Simulation summary

| compound | symmetry | case | experimental value | method | calculated VBM–CBM gap [eV] |
|---|---|---|---|---|---|
| ScInO₃ | R3c, rhombohedral | (0001) biaxial strain, ε = -4.5% | - | PBE | 2.90 |
| NaCl-type barium monosulfide | - | - | band gap = 4.0 eV | B3LYP | 3.60 |